AlN, Zn_Al-Li_Al, charge-state-specific ground-state geometry by DD-r²SCAN (remark: the spin is unsure; its two charges lie on unlike sites or axes; not checked against measurements) => (−/0) defect level above the top of the valence band 1.43 eV, d(E_T − E_V)/dp, 0/-1 level -1 meV/GPa, d(E_C − E_T)/dp, 0/-1 level 45 meV/GPa
ZnSe, B_Se center by hybrid DFT (HSE06) (remark: the host's gap may be too narrow) => (0/3+) defect level above the top of the valence band 0.78 eV, (0/3+) defect level below the bottom of the conduction band 1.64 eV
tetragonal GaAlSb2 (P-4m2, tetragonal), Cr_Al center, ordered alloy by r²SCAN+rVV10 with HSE06 band edges (remark: spin-orbit coupling matters here, and is left out; less sure for a partly filled d or f shell; a charge may not be stable; this method missed its lab check) => (2−/−) defect level above the top of the valence band 1.09 eV, (2−/−) defect level below the bottom of the conduction band 0.01 eV
4H-SiC (P63mc, hexagonal), Vac_Si-S_C, charge-state-specific ground-state geometry by DD-r²SCAN (remark: the spin is unsure; its two charges lie on unlike sites or axes; not checked against measurements) => (−/0) defect level above the top of the valence band 2.02 eV, d(E_T − E_V)/dp, 0/-1 level 2 meV/GPa, d(E_C − E_T)/dp, 0/-1 level 1 meV/GPa